Calculated properties

Compound	Case	Method	Remark	Result
rutile germanium dioxide	K replacing Ge	DD-RSH-CAM	a further charge may be stable	highest stable defect charge state 3 e; lower limit of the stable charge states -3 e
amorphous multicomponent oxide with In, Ga and Zn cations in a mole ratio of 1:2:1	O atom (bonded to 2 Ga and 1 Zn; to 2 Ga and 2 Zn without the defect; 2.85 Å from the defect) at interstitial H (charge -1; as a hydroxyl; nearest metals Zn at 2.3 Å, Zn at 2.4 Å, Ga at 2.6 Å, Zn at 2.8 Å and Ga at 3.1 Å)	LAK on r2SCAN geometries	such values missed their lab check; a learned potential made the glass; metals trap two of the electrons, and in HSE06 such forms are almost never as stable as charge +1	electric quadrupole coupling constant C_Q of the O-17 nucleus 4.96 MHz